Formula	Case	Functional	Remark	Bader partial charge on the reacting Ru atom in the transition-state structure [e]	Bader partial charge on the reacting C atom in the transition-state structure [e]	Bader partial charge on the reacting H atom in the transition-state structure [e]
bare Ru(0001) surface	reaction Hf(NMe2)4 → C8H23HfN4* + H* (by C-H scission; Hf(NMe2)4 = tetrakis(dimethylamido)hafnium) at a full inhibitor layer of methanethiol (bound by MeSH → CH3S* + ½ H2; 6.3 per nm²), less one molecule per cell,, 1.57 nm² cell	r²SCAN+rVV10	the inhibitors move aside, over an unknown barrier	0.09	0.27	-0.07